First-principles data

Calculations on an In atom (neighbours O at 2.05, 2.09, 2.11 and 2.11 Å; nearest metal Ga at 3.18 Å; 4.82 Å from the defect) at an O vacancy holding one H (charge 0; as H on metal; the missing O was bonded to 1 In and 2 Ga; nearest metals Ga at 1.8 Å, In at 2.2 Å, Ga at 2.3 Å, Ga at 3.3 Å and Ga at 3.7 Å) in amorphous In-Ga mixed oxide with a molar In-to-Ga ratio of 1:2 with r²SCAN (remark: a learned potential made the glass; this form is never the stable one in HSE06) yield a s-orbital spin population in the atom's PAW sphere of 0.003 electrons, an on-site p spin magnetisation within the PAW radius of 0.006 electrons and a net spin of d character in the atom's projector augmented-wave sphere of 0.007 electrons.